Compound & Symmetry & Method & Remark & ΔH_f [eV atom⁻¹] \\
\hline
C4H8N2S4 & C2/m & r2SCAN & doubtful: it includes the strain energy of another functional's geometry & -0.03 \\
Al1 Sn1 Ta4 & I422 & MS1 & - & 0.07 \\